First-principles data

W$_{2}$N$_{3}$ (ditungsten trinitride) (Cm), (011) face
functional: DFT (r2SCAN)
surface energy σ: 2.40 J m-2

9R-BaMnO3 (R-3m)
functional: hybrid DFT (HSE06)
calculated E$_{g}$: 3.59 eV